Computed values

Calculations on Pt4Rh3Fe2 (No. 12) with r2SCAN yield a Fe 3d projected DOS at the Fermi level (states/eV per Fe atom) of 0.50, a Rh 4d projected DOS at the Fermi level (states/eV per Rh atom) of 1.32 and a Pt 5d projected DOS at the Fermi level (states/eV per Pt atom) of 0.63.
Calculations on Hf3Po2 (No. 139) with r²SCAN+rVV10 yield a Hf 5d projected DOS at the Fermi level (states/eV per Hf atom) of 0.85 and a Po 6p projected DOS at the Fermi level (states/eV per Po atom) of 0.11.
Calculations on Mg4Ca (No. 71) with r2SCAN yield a Ca 3d projected DOS at the Fermi level (states/eV per Ca atom) of 0.89.
Calculations on Sc3RuPt2Ga3 (P-62m) with r2SCAN yield a Sc 3d projected DOS at the Fermi level (states/eV per Sc atom) of 0.64, a Ru 4d projected DOS at the Fermi level (states/eV per Ru atom) of 0.58, a Pt 5d projected DOS at the Fermi level (states/eV per Pt atom) of 0.15, a Ga 4s projected DOS at the Fermi level (states/eV per Ga atom) of 0.018 and a Ga 4p projected DOS at the Fermi level (states/eV per Ga atom) of 0.51.
With r2SCAN, we obtain for Sc11In9Ga4 (Cmmm) a Sc 3d projected DOS at the Fermi level (states/eV per Sc atom) of 0.65, an In 5s projected DOS at the Fermi level (states/eV per In atom) of 0.019, an In 5p projected DOS at the Fermi level (states/eV per In atom) of 0.13, a Ga 4s projected DOS at the Fermi level (states/eV per Ga atom) of 0.011 and a Ga 4p projected DOS at the Fermi level (states/eV per Ga atom) of 0.16.
Calculations on Heusler InAg2Tm with r2SCAN yield a Tm 5d projected DOS at the Fermi level (states/eV per Tm atom) of 0.71, an Ag 4d projected DOS at the Fermi level (states/eV per Ag atom) of 0.046, an In 5s projected DOS at the Fermi level (states/eV per In atom) of 0.021 and an In 5p projected DOS at the Fermi level (states/eV per In atom) of 0.31.
Calculations on Cu2FeSe4 (Imma) with r2SCAN yield a Cu 3d projected DOS at the Fermi level (states/eV per Cu atom) of 0.26, a Fe 3d projected DOS at the Fermi level (states/eV per Fe atom) of 0.50 and a Se 4p projected DOS at the Fermi level (states/eV per Se atom) of 0.49.
Calculations on Ni2MgCaGe2 (No. 164) with r2SCAN yield a Ca 3d projected DOS at the Fermi level (states/eV per Ca atom) of 0.35, a Ni 3d projected DOS at the Fermi level (states/eV per Ni atom) of 0.52, a Ge 4s projected DOS at the Fermi level (states/eV per Ge atom) of 0.024 and a Ge 4p projected DOS at the Fermi level (states/eV per Ge atom) of 0.50.
With r2SCAN, we obtain for CuRh3La4 (No. 25) a La 5d projected DOS at the Fermi level (states/eV per La atom) of 0.73, a La 4f projected DOS at the Fermi level (states/eV per La atom) of 0.070, a Rh 4d projected DOS at the Fermi level (states/eV per Rh atom) of 0.19 and a Cu 3d projected DOS at the Fermi level (states/eV per Cu atom) of 0.067.
With r2SCAN, we obtain for ZnZrY (No. 63) an Y 4d projected DOS at the Fermi level (states/eV per Y atom) of 0.78, a Zr 4d projected DOS at the Fermi level (states/eV per Zr atom) of 1.16 and a Zn 3d projected DOS at the Fermi level (states/eV per Zn atom) of 0.014.
Calculations on beta-dimolybdenum nitride with r2SCAN yield a Mo 4d projected DOS at the Fermi level (states/eV per Mo atom) of 0.89 and a N 2p projected DOS at the Fermi level (states/eV per N atom) of 0.16.
Calculations on Pd2LaGeP (No. 107) with r2SCAN yield a La 5d projected DOS at the Fermi level (states/eV per La atom) of 0.48, a La 4f projected DOS at the Fermi level (states/eV per La atom) of 0.088, a Pd 4d projected DOS at the Fermi level (states/eV per Pd atom) of 0.27, a Ge 4s projected DOS at the Fermi level (states/eV per Ge atom) of 0.038, a Ge 4p projected DOS at the Fermi level (states/eV per Ge atom) of 0.43 and a P 3p projected DOS at the Fermi level (states/eV per P atom) of 0.18.